First-principles data

[r2SCAN+rVV10] hydroxylated rutile-phase SnO2(110) with 4.7 on-top OH and 4.7 bridging OH per square nanometre, surface O atom (bonded to Sn, and to Si of the adsorbate; accepting an H bond from O; level with the adsorbate-free surface's top heavy atom) beside the adsorbed product of the step O-H* + SiH3(NiPr2) → O-SiH3* + HNiPr2, coverage 0.78 per nm² (remark: the product may have lower forms): O–Sn bond length = 2.01 angstrom, O–Si bond length to the adsorbate = 1.64 angstrom, H···A contact length of the accepted hydrogen bond (D = O) = 1.80 angstrom